hexagonal La$_{5}$Sb$_{3}$Br in P6$_{3}$/mcm, no. 193 | r²SCAN+rVV10 | electric field gradient V$_{zz}$ at Sb: 5.46 ×10²¹ V/m² | asymmetry parameter η of the Sb EFG tensor: 0.17 | absolute value of the nuclear quadrupole coupling constant of antimony: 71.7 MHz | highest Sb NQR frequency: 21.4 MHz | electric field gradient V$_{zz}$ at Br: -5.38 ×10²¹ V/m² | asymmetry parameter η of the Br EFG tensor: 0.00
hexagonal vanadium(IV) sulfide in P6$_{3}$mc, no. 186 | r²SCAN+rVV10 | electric field gradient V$_{zz}$ at V: -5.28 ×10²¹ V/m² | asymmetry parameter η of the V EFG tensor: 0.00 | absolute value of the nuclear quadrupole coupling constant of vanadium: 6.64 MHz | highest V NQR frequency: 1.42 MHz
orthorhombic Sc$_{4}$AgAl$_{3}$ in Pmmm, no. 47 | DFT (r2SCAN) | electric field gradient V$_{zz}$ at Ag: 1.72 ×10²¹ V/m² | asymmetry parameter η of the Ag EFG tensor: 0.11
cubic CaLaIr$_{4}$ in F$\bar{4}$3m, no. 216 | DFT (r2SCAN) | electric field gradient V$_{zz}$ at Ca: 0.00 ×10²¹ V/m² | electric field gradient V$_{zz}$ at La: 0.00 ×10²¹ V/m²
monoclinic Mn$_{4}$O$_{7}$F in Cc, no. 9 | r²SCAN+U | electric field gradient V$_{zz}$ at F: 10.7 ×10²¹ V/m² | asymmetry parameter η of the F EFG tensor: 0.78
tetragonal SrYAg$_{2}$ in P4/mmm, no. 123 | DFT (r2SCAN) | electric field gradient V$_{zz}$ at Ag: -1.98 ×10²¹ V/m² | asymmetry parameter η of the Ag EFG tensor: 0.00
trigonal YCrNpO$_{6}$ in P$\bar{3}$1c, no. 163 | r²SCAN+U | electric field gradient V$_{zz}$ at Y: -1.88 ×10²¹ V/m² | asymmetry parameter η of the Y EFG tensor: 0.00 | electric field gradient V$_{zz}$ at Cr: -0.47 ×10²¹ V/m² | asymmetry parameter η of the Cr EFG tensor: 0.00 | absolute value of the nuclear quadrupole coupling constant of chromium: 1.71 MHz | highest Cr NQR frequency: 0.853 MHz
Co2Ge2Nd in I4/mmm, tetragonal | DFT (r2SCAN) | electric field gradient V$_{zz}$ at Co: -2.63 ×10²¹ V/m² | asymmetry parameter η of the Co EFG tensor: 0.98 | absolute value of the nuclear quadrupole coupling constant of cobalt: 26.7 MHz | highest Co NQR frequency: 5.13 MHz | electric field gradient V$_{zz}$ at Ge: 9.26 ×10²¹ V/m² | asymmetry parameter η of the Ge EFG tensor: 0.07